Task: estimate the GGA-PBE result for Au1 Ga1 Hf1 (#187).
Answer: near-Fermi-level density of states (DOS, window half-width ≈ 0.4 eV) 0.478 states/eV per atom

Task: estimate the GGA-PBE result for NiMoAl10 (P312) (-1.5% biaxial strain in the (0001) plane, other dimensions held).
Answer: near-Fermi-level density of states (DOS, window half-width ≈ 0.4 eV) 0.489 states/eV per atom, ΔE vs. the undeformed cell 5.377 meV per atom and mean in-plane normal stress in the tension-positive convention -3.835 GPa

Task: estimate the GGA-PBEsol result for Lu1 Re6 Sn6 (#191) ((0001) biaxial strain, ε = -1.2%).
Answer: near-Fermi-level density of states (DOS, window half-width ≈ 0.4 eV) 0.738 states/eV per atom and mean in-plane normal stress in the tension-positive convention -4.805 GPa

Q: What does PBE+D3(BJ) give for Se8 Sn3 Ti1 (#12) (remark: doubtful)?
A: The near-Fermi-level density of states (DOS, window half-width ≈ 0.4 eV) is 0.272 states/eV per atom.

Task: estimate the GGA-PBE result for Cs1 O9 W3 (#191) (-1% [0001] uniaxial strain).
Answer: near-Fermi-level density of states (DOS, window half-width ≈ 0.4 eV) 0.123 states/eV per atom

Task: estimate the TPSS result for N6 Nb2 Ti3 V1 (#38).
Answer: near-Fermi-level density of states (DOS, window half-width ≈ 0.4 eV) 0.460 states/eV per atom

Task: estimate the PBE+D3(BJ) result for Mo1 S2 Se2 Ta1 (#156) (remark: doubtful).
Answer: near-Fermi-level density of states (DOS, window half-width ≈ 0.4 eV) 0.343 states/eV per atom

Task: estimate the WC result for CsKWF6 (P4/nmm) (remark: doubtful).
Answer: near-Fermi-level density of states (DOS, window half-width ≈ 0.4 eV) 0.851 states/eV per atom

Task: estimate the LDA result for Mo2 Nb1 Se8 W1 (#25) (remark: doubtful).
Answer: near-Fermi-level density of states (DOS, window half-width ≈ 0.4 eV) 0.282 states/eV per atom

Task: estimate the SCAN result for Li8 O6 V1 (#148) ((0001) biaxial strain, ε = +2%) (remark: doubtful).
Answer: near-Fermi-level density of states (DOS, window half-width ≈ 0.4 eV) 0.189 states/eV per atom and spin polarization near EF 100 %

Q: What does GGA-PBE give for Au1 Cu1 Sn2 (#162)?
A: The near-Fermi-level density of states (DOS, window half-width ≈ 0.4 eV) is 0.340 states/eV per atom.

Q: What does GGA-PBEsol give for As2 Ga3 P5 Sb4 (#160)?
A: The near-Fermi-level density of states (DOS, window half-width ≈ 0.4 eV) is 0.269 states/eV per atom.

Task: estimate the GGA-PBEsol result for Ge6 Mo5 Pb1 (#156).
Answer: near-Fermi-level density of states (DOS, window half-width ≈ 0.4 eV) 0.610 states/eV per atom

Task: estimate the r²SCAN result for ordered W0.5Mo0.5N (#9) ((010) biaxial strain, ε = +1%).
Answer: near-Fermi-level density of states (DOS, window half-width ≈ 0.4 eV) 0.323 states/eV per atom, ΔE vs. the undeformed cell 4.353 meV per atom and mean in-plane normal stress in the tension-positive convention 6.960 GPa

Task: estimate the r2SCAN+rVV10 result for Ta8Nb2B5 (C2/m) (on the lattice of Ta8Nb2C5).
Answer: near-Fermi-level density of states (DOS, window half-width ≈ 0.4 eV) 0.535 states/eV per atom

Q: What does RPBE give for Au4 Bi1 In7 (#38) ((100) biaxial strain, ε = +0.8%)?
A: The near-Fermi-level density of states (DOS, window half-width ≈ 0.4 eV) is 0.368 states/eV per atom and the mean in-plane normal stress in the tension-positive convention is 0.543 GPa.

Task: estimate the LDA result for Mo1 Nb1 Se8 W2 (#25) (+2% [001] uniaxial strain) (remark: doubtful: the average over energy may be far from the value at the Fermi level itself, and can even change the other way).
Answer: near-Fermi-level density of states (DOS, window half-width ≈ 0.4 eV) 0.270 states/eV per atom

Task: estimate the r²SCAN result for Ge1 Hf4 O16 Si1 W2 (#115).
Answer: near-Fermi-level density of states (DOS, window half-width ≈ 0.4 eV) 0.371 states/eV per atom

Task: estimate the r2SCAN+D3(BJ) result for TaMo2ReS8 (Pmm2) (-0.5% biaxial strain in the (010) plane).
Answer: near-Fermi-level density of states (DOS, window half-width ≈ 0.4 eV) 0.370 states/eV per atom, ΔE vs. the undeformed cell 0.849 meV per atom and mean in-plane normal stress in the tension-positive convention -1.349 GPa

Task: estimate the LDA result for Mo2 Re2 S1 Se7 (#156).
Answer: near-Fermi-level density of states (DOS, window half-width ≈ 0.4 eV) 0.592 states/eV per atom

Q: What does GGA-PBE give for Al3 La2 Lu1 S9 (#65) (at 6 GPa)?
A: The near-Fermi-level density of states (DOS, window half-width ≈ 0.4 eV) is 0.061 states/eV per atom.

Task: estimate the r²SCAN result for Se8 Ti5 Tl1 (#12) (at 1 GPa).
Answer: near-Fermi-level density of states (DOS, window half-width ≈ 0.4 eV) 0.670 states/eV per atom

Task: estimate the LAK result for Al11 Ni1 Ta4 (#21).
Answer: near-Fermi-level density of states (DOS, window half-width ≈ 0.4 eV) 0.331 states/eV per atom

Q: What does GGA-PBE give for Ge6 Pb1 Si5 (#156) (+2% [0001] uniaxial strain)?
A: The near-Fermi-level density of states (DOS, window half-width ≈ 0.4 eV) is 0.143 states/eV per atom, the ΔE vs. the undeformed cell is 2.803 meV per atom and the longitudinal stress in uniaxial tension (+) or compression (−) is 2.071 GPa.